Within r²SCAN, HgCd5Se2Te4 [P3m1] is found to have a cell volume per atom of 33.1 Å³/atom.